We ran N12 on Ag2InF5 [#63] and found that its calculated lowest direct bandgap is 1.657 eV. We ran WC on rock-salt indium monophosphide [#225] and found that its bulk elastic modulus is 84 GPa. Measurements on InP (Fm-3m) find a bulk modulus of 130 GPa (6-coordinate, high-pressure phase). When Mo2SSe3 [#1] is calculated with rev-vdW-DF2, the mean atomic volume is 20.6 Å³/atom. When CrC2 [#191] (lattice fixed to that of CrB2) is calculated with r2SCAN meta-GGA, the magnetization M is 0.85 μB/atom. When ZnHg4S5 [#156] is calculated with r2SCAN meta-GGA (remark: doubtful), the heat of formation is -0.32 eV per atom. When Ni5Si [P-62m] is calculated with MACE-MPA-0 (machine-learned potential), the mean atomic volume is 10.8 Å³/atom. We ran GGA-PBEsol on ScAgHfTe4 [Imma] and found that its mean atomic volume is 29.6 Å³/atom. When C5FeSe5 [#15] (+2% biaxial strain in (100), no Poisson relaxation) is calculated with DD-RSH-CAM, the calculated bandgap energy is 2.78 eV. We ran rev-vdW-DF2 on RbLiSe [#129] (uniaxial strain ∥ [100]: +2.4%, transverse dimensions constant) and found that its calculated bandgap energy is 2.11 eV. We ran BLYP on TaZn [#129] and found that its mean atomic volume is 17.5 Å³/atom. We ran r2SCAN+D3(BJ) on C16H11ClO [#1] (+1% biaxial strain parallel to (001)) and found that its distance from chlorine to the furthest atom in its first coordination sphere is 1.735 Å and its perpendicular strain ε⊥ along the (001) normal is -0.870 %. When Ca2CrO4 [#139] (spins antiparallel between neighbouring (001) planes) is calculated with GGA-PBEsol, the magnetization M is 0.00 μB/atom. When PtFe6Ni7 [P4/mmm] (at 3 GPa) is calculated with BEEF-vdW, the spin polarisation in the vicinity of the Fermi level is -48.93 % and the maximum atom-resolved spin moment is 2.683 Bohr magnetons. When BeZn3S4 [#215] is calculated with HSE06+BSE, the refractive index n at 589 nm with electron-hole interaction is 2.552. We ran GGA-PBEsol on elemental bismuth-I (under +0.75% shear between [1-100] and [11-20]) and found that its strain energy is 0.125 meV atom⁻¹ and its shear stress τ is 0.169 GPa. When Nb2Mg [#139] is calculated with HSE06 hybrid DFT (remark: without LO-TO splitting), the highest-frequency Γ mode without LO–TO splitting is 293 1/cm.